amorphous indium gallium oxide with an atomic In:Ga ratio of 3:1, O atom (bonded to 4 In; 3.54 Å from the defect) at an O vacancy (charge 0; the missing O was bonded to 4 In; nearest metals In at 1.9 Å, In at 2.1 Å, In at 2.3 Å, In at 3.0 Å and Ga at 3.2 Å); r2SCAN meta-GGA (remark: such values missed their lab check; a learned potential made the glass; it may ionize in a larger cell); ¹⁷O quadrupole coupling constant (C_Q): 1.76 MHz; quadrupole asymmetry parameter η: 0.41
pristine NiAl (110) facet, O atom (in OH; bonded to H, and to 2 Al and Ni of the surface; one of 2 alike) of reacted H2O2 (split into 2 × OH (on Al and Ni)), surface coverage 1.08 nm⁻²; r2SCAN+rVV10 (remark: other products may be lower); O-H bond distance: 0.97 Å; smallest r(O–Al) to a substrate atom: 1.92 Å; maximum O–Al bond distance to the substrate: 1.97 Å; O(adsorbate)-Ni(surface) bond distance: 2.12 Å; vertical distance above the highest heavy atom of the adsorbate-free surface: 1.2 Å
isolated H⁰–Hf⁰ atom pair, lowest electronic state found, relative to the separated-atom limit; scalar-relativistic LDA (remark: not checked against measurements); energy relative to the separated atoms at R = 0.3 Å: 488.3 eV; energy relative to the separated atoms at R = 0.35 Å: 333.4 eV; energy relative to the separated atoms at R = 0.4 Å: 236.0 eV
CO(ads) on TiSi₂(021) (C49 structure, Si termination, a < c < b); r2SCAN+rVV10//rev-vdW-DF2 (remark: the same calculation in rev-vdW-DF2 missed its lab check); ΔE_ads (negative for stable adsorption): -1.14 eV; ΔE_f (vs. CH₄(g), H₂O(g), H₂(g)): 1.93 eV
Si₃N₄(0001) (β phase, NH₂: 6.0 nm⁻², NH: 6.0 nm⁻²), C atom (in C6H15O3Si; bonded to 2 H, O and C; one of 3 alike) of the adsorbed product of the step N-H* + Si(OEt)4 → N-Si(OEt)3* + EtOH, surface coverage 0.67 nm⁻²; PBEsol ΔSCF on r2SCAN+rVV10 geometries (remark: not checked against measurements; the product may have lower forms); core-level C 1s binding-energy shift (relative to C bonded to 2 H, O and C in gaseous Si(OEt)4): -1.12 eV
Si-I, Nb at a substitutional site (Nb_Si), net spin moment: 1 μB for charge 0, 2 μB for charge -1; r2SCAN meta-GGA (remark: from an extrapolated curve; such barriers missed their lab check, and real ones can be far lower); ΔE_b for hole capture, q = -1 (classical, from potential energy curves along the configuration coordinate): 1.23 eV
RuAl in Pm3̄m, biaxial tension, ε_xx = ε_yy, σ_zz = 0, z ⊥ (111); r2SCAN meta-GGA (remark: run without spin, though a magnetic state lies lower at the highest stress; past the first instability in r2SCAN); ρv² of the softest acoustic branch as q → 0 (ε_biaxial = 10%): 37.6 GPa; ρv² of the softest acoustic branch as q → 0 (ε_biaxial = 16%): 0.8 GPa
single Al atom inserted into an amorphous SiCN:H network with 39 at.% H, charge state 0, averaged over the lowest-energy site in each cell; r2SCAN meta-GGA (remark: this method missed its lab check; the glass is a bond-switching model; charge or spin leaves the guest in some cells); NN distance around Al: 1.87 Å
gas-phase ion-pair dissociation e⁻ + SiFCl₂Br → SiCl₂Br⁺ + F⁻ + e⁻; B2GP-PLYP-D3(BJ)//ωB97X-D3(BJ) (remark: not checked against measurements); thermochemical onset at 0 K: 10.84 eV
Ru in P6₃/mmc, hop of a single In impurity into an adjacent Ru vacancy, 2.64 Å hop along (0.33, 0.67, 0.5) in fractional coordinates; RPBE + a wind-force scattering model (remark: the same calculation in r2SCAN missed its lab check; its sign is often wrong in transition metals); K (= Z*_w·ρ, j ∥ jump direction, negative along the electron flow): 72 μΩ-cm
gaseous GaClI⁻, singlet, anion of: chloroiodogallium; ωB97X-D3(BJ); harmonic vibrational wavenumber (mode 1 of 3, in increasing order): 83 cm-1; harmonic vibrational wavenumber (mode 2 of 3, in increasing order): 166 cm-1; harmonic vibrational wavenumber (mode 3 of 3, in increasing order): 276 cm-1
gas-phase ion-pair formation e⁻ + AlEtCl → AlCl⁻ + C2H5⁺ + e⁻; CCSD(T)//ωB97X-D3(BJ) (remark: not checked against measurements); thermochemical onset at 0 K: 9.15 eV
Al₃Sc in Pm3̄m, freestanding 0.71 nm thick membrane with (111) surface orientation, made, 3 monolayers; RPBE on rescaled r2SCAN geometries; DOS at E_F: 0.529 states/(eV atom)
CHOH(ads) → CH(ads) + OH(ads) on Cu(111); harmonic transition-state theory on r2SCAN+rVV10//rev-vdW-DF2 (remark: the same calculation in rev-vdW-DF2 missed its lab check on barriers); log10(k_f/s⁻¹) at 200 °C: 4.4; log10(k_f/s⁻¹) at 300 °C: 5.9; log10(k_f/s⁻¹) at 400 °C: 6.9; log10 of the reverse rate constant in s⁻¹ at 300 °C, per site at unit coverages: 1.7
aqueous half-reaction [Cu(OH)(H2O)5]⁺ + H⁺ + e⁻ ⇌ [Cu(H2O)4]⁺ + 2 H2O; ωB97M-V/SMD//B3LYP-D4 with 12 explicit outer waters (remark: the method's mean absolute error on like measurements is 0.19 V); standard potential E° vs. SHE: 0.53 V
α-cristobalite SiO₂(101) with a single-silanol surface concentration of 4.9 × 10¹⁴ cm⁻², reaction O-H* + SiMeCl3 → O-SiMeCl2* + HCl (first ligand exchange), slab area 1.63 nm² per cell; transition-state theory on HSE06-D3(BJ)//r2SCAN+rVV10 with a CCSD(T) cluster correction (remark: r2SCAN+rVV10 missed its lab check on barriers); log10 of the rate constant (s⁻¹) for reaction from the adsorbed state at 300 °C: 3.2; log10 of the rate constant (s⁻¹) for reaction from the adsorbed state at 400 °C: 4.4